Calculated properties

| Crystal | Symmetry | Functional | Average volume per atom [A^3/atom] |
|---|---|---|---|
| Na5H(OH)4 | Cc | DFT (PBEsol) | 10 |